Calculated properties

According to r2SCAN, Sc3FeGe3 (#12) has an electric field gradient V_zz at Fe of -2.43 ×10²¹ V/m² and an EFG asymmetry parameter η at the Fe site of 0.77.